Simulation summary

Compound  Space group  Theory  Remark  Result  expt.
rhombohedral OsNa6O6  R-3, no. 148  DFT-r2SCAN  -  electron mass (in the ab plane) 9.6 m_e; electron mass (along c) 13 m_e  -
tetragonal GaIrNiHf  I-4m2, no. 119  DFT-r2SCAN  -  mean interband ε2 from 800 to 2500 nm 31  -
trigonal TcRhAcO6  P312, no. 149  DFT-r2SCAN  -  mean spins with what they induce (Tc) 1 μB  -
tetragonal PtPdRh2  P4mm, no. 99  DFT-r2SCAN  -  states at the Fermi level per eV per atom of its element (Rh 4d) 1.75; states at the Fermi level per eV per atom of its element (Pd 4d) 1.36; states at the Fermi level per eV per atom of its element (Pt 5d) 0.91  -
orthorhombic SnCdMgO4  Imma, no. 74  DFT-r2SCAN  -  gap slope with pressure 32.1 meV/GPa; computed gap slope with log volume -4.53 eV; computed least direct gap slope with log volume -4.69 eV; hydrostatic bulk modulus 141 GPa  -
tetragonal SnSi2As4  P-42m, no. 111  DFT-r2SCAN  -  electrons per atom (filled shells, Sn 5s) 1.3; band centre from the valence band top (filled shells, Sn 5s) -7.81 eV; electrons per atom (filled shells, Sn 5p) 2.3; electrons per atom (filled shells, Si 3p) 2.5; electrons per atom (filled shells, As 4s) 1.7; band centre from the valence band top (filled shells, As 4s) -10.61 eV  -
tetragonal Mo2MnCaO8  I-4m2, no. 119  r2SCAN+U  -  distance to the next valence band of its spin 0.31 eV  -
HfCo4Pd  F-43m  DFT-r2SCAN  -  site moments (Hf) -0.35 μB; site moments (Co) 1.83 μB; site moments (Pd) 0.10 μB  -
tetragonal RuSrAsF  P4/nmm, no. 129  DFT-r2SCAN  -  unscreened plasma energy of free electrons 2.45 eV; least unscreened plasma energy over polarisations 0.11 eV; lowest plasmon 4.01 eV; width of clear window above plasmon 0.00 eV; sunlight absorbed by an opaque piece 64 %; daylight through a 10 nm film 29 %  -
Hf3Rh2Pd2  C2/m  DFT-r2SCAN  -  field gradient Vzz (Rh) -7.58 ×10²¹ V/m²; field gradient's asymmetry (Rh) 0.60; field gradient Vzz (Pd) -1.21 ×10²¹ V/m²; field gradient's asymmetry (Pd) 0.68; quadrupole coupling size (Pd) 19.3 MHz; highest NQR line (Pd) 5.38 MHz  -
monoclinic TiUBr6  C2/m, no. 12  r2SCAN+U+rVV10  -  sizes of spin moments (with spin-orbit coupling, U) 2.02 μB; sizes of spin moments (with spin-orbit coupling, Ti) 1.43 μB  -
tetragonal zirconium hydrogen phosphate  I41cd, no. 110  r2SCAN shifted to the HSE06 gap  -  refractive index at long wavelengths 1.59; electronic permittivity 2.52; refractive index at 589 nm 1.60; birefringence at long wavelengths 0.028; birefringence at 589 nm 0.029; Abbe number 53  -
cubic AuAgScY  F-43m, no. 216  DFT-r2SCAN  -  bulk modulus 92 GPa  -
orthorhombic GaCoNd  Pnma, no. 62  DFT-r2SCAN  -  mean Bader charge (Nd) 1.26 e; mean Bader charge (Co) -0.62 e; mean Bader charge (Ga) -0.64 e  -
trigonal Ga2Pd2ZrMg  P-3m1, no. 164  DFT-r2SCAN  metallic, and in good metals electrons carry most of the heat  bulk over shear modulus 2.64; longitudinal sound speed 4.62 km/s; transverse sound speed 2.32 km/s; mean sound speed 2.60 km/s; Debye temperature 302 K; minimum lattice thermal conductivity 0.78 W/(m K)  -
hexagonal iridium  P63/mmc, no. 194  DFT-r2SCAN  metallic, and in good metals electrons carry most of the heat  electronic thermal conductivity by Wiedemann Franz at 300 K 92 W/(m K); bulk over shear modulus 1.81; longitudinal sound speed 5.41 km/s; transverse sound speed 3.05 km/s; mean sound speed 3.39 km/s; Debye temperature 417 K; minimum lattice thermal conductivity 1.1 W/(m K)  Ir (Fm-3m): longitudinal speed of sound = 5.38 km/s (298 K); Ir (fcc, Fm-3m): transverse speed of sound = 3050 m/s, Debye temperature = 430 K
monoclinic Na2CuV2O4F6·2H2O  P21/c, no. 14  DFT-r2SCAN  -  bulk over shear modulus 1.83; longitudinal sound speed 5.10 km/s; transverse sound speed 2.87 km/s; mean sound speed 3.19 km/s; Debye temperature 436 K; minimum lattice thermal conductivity 1.3 W/(m K)  -
Ti8In2Sb  C2/m  DFT-r2SCAN  -  log moment slope with log volume 2.75; hydrostatic bulk modulus 107 GPa  -
orthorhombic Ru5FeV6  Immm, no. 71  DFT-r2SCAN  -  electrons per atom (filled shells, V 3d) 3.8; band centre from the Fermi level (filled shells, V 3d) -2.60 eV; electrons per atom (filled shells, Fe 3d) 6.7; band centre from the Fermi level (filled shells, Fe 3d) -2.97 eV; electrons per atom (filled shells, Ru 4d) 7.3; band centre from the Fermi level (filled shells, Ru 4d) -3.55 eV  -
rhombohedral SnTlRh3S2  R-3m, no. 166  DFT-r2SCAN  -  distance to the next valence band 0.00 eV  -
CuPuBr5  C2/c  r2SCAN+rVV10  -  net magnetic moment 0.6 μB/atom  -
tetragonal Bi5Sr8Sb  I-4, no. 82  r2SCAN+rVV10  -  plasma frequency 1.72 eV; rms Fermi velocity 2.21 ×10⁵ m/s; resistivity times mean free path 41.6 ×10⁻¹⁶ Ω m²; lowest plasma frequency 1.70 eV; highest plasma frequency 1.73 eV; resistivity times mean free path along best axis 40.9 ×10⁻¹⁶ Ω m²  -
Ca2ScInO  P4/mmm  DFT-r2SCAN  -  electrons per atom (filled shells, O 2p) 5.2; band centre from the Fermi level (filled shells, O 2p) -5.59 eV  -
monoclinic PbTl2I4  C2/m, no. 12  r2SCAN+rVV10 shifted to the HSE06 gap  -  computed onset above band gap 0.45 eV; onset of direct absorption at 10 per μm 3.27 eV; direct absorption at 589 nm 0.00 per μm; efficiency of an ideal solar cell 0.5 μm thick by direct absorption 9.3 %  -